Computed values

formula, symmetry, case, functional, remark, result, experimental value
Ti2TaNiPd2Ge3, "Amm2, No. 38", -, DFT (LDA), doubtful: it includes the strain energy of another functional's geometry, ΔE_mix vs. Amm2 Ti2TaPd3Ge3 and Amm2 Ti2TaNi3Ge3 2.2 meV atom⁻¹, -
MnP-type nickel monosilicide (100) surface, -, film thickness 10.2 Å, DFT (LDA), -, work function 4.92 eV, NiSi (Pnma): work function = 4.82 eV
GeSi5N8, Pm, "C substituting for N (site 5 of 8), 12.5% C", DFT-r2SCAN, -, total magnetic moment per cell 1 Bohr magnetons; maximum local spin moment 0.381 Bohr magnetons, -
CoCuAl2, "Cmmm, No. 65", -, DFT-PBE, doubtful: it includes the strain energy of another functional's geometry, formation energy from the elements -0.20 eV atom⁻¹, -